r²SCAN+rVV10 run on RbKCuVTe₄ (#13), (011) surface plane finished: surface energy = 0.23 J/m²
r2SCAN run on Ni₂Pt (#71) finished: volume = 12.3 Å³ per atom
r²SCAN+U run on Rh₂Mo₃O₁₂ (#60) finished: density = 4.14 g/cm³, energy above competing phases = 29 meV/atom
r²SCAN+rVV10 run on inverse perovskite Sr₃SnO, (110) surface plane finished: work function = 1.83 eV
r²SCAN+rVV10 run on La₇C₅₄ (#162) finished: volume = 11.2 Å³ per atom
HSE06 run on orthorhombic SmAlO₃ finished: static permittivity = 18.7 [measured: static permittivity = 20 (perovskite, ceramic, at microwave frequency)]
r2SCAN run on Zr₉Ta₇N₂₄ (#146), (101̄1) surface plane finished: surface energy = 1.47 J/m²
r2SCAN run on Bi₆VO₁₂ (#148) finished: density = 8.90 g/cm³, energy above competing phases = 103 meV/atom, cohesive energy = 4.19 eV/atom, states at Fermi level = 0.43 per eV per atom
r²SCAN+rVV10 run on LiB28N28 (P2/m) finished: bulk modulus = 148 GPa
r²SCAN+U+rVV10 run on alpha-PbO2-type TiO₂ finished: density = 4.34 g/cm³, energy above competing phases = -149 meV/atom [measured: density = 4.33 g/cm³ (columbite TiO2-II)]
r2SCAN run on Zr₂Al₄C₅ (#166) finished: shear modulus = 138 GPa, Young's modulus = 334 GPa
r2SCAN run on Mg₄Au₅Hg₂ (#139) finished: net moment = 0.00 μB per atom
r²SCAN+U run on Cu2Ti3Ta2O13 (C2/c) finished: largest atomic moment = 0.60 μB, magnetisation = 0.00 T, lead of parallel spins over the best other order = -34 meV per magnetic atom
r2SCAN run on Hf3NbSi4As4 (C2/m) finished: shear modulus = 90 GPa, Young's modulus = 221 GPa
r2SCAN run on LaCuAsO (#129) finished: theoretical band gap = 0.00 eV
the study of adsorption in the RPA (on RPBE's orbitals and structures) run on ThPd₃ (#221), (111) surface plane, sites: 2 finished: energy of CO on one atom less that at its best other site, in the RPA = -0.09 eV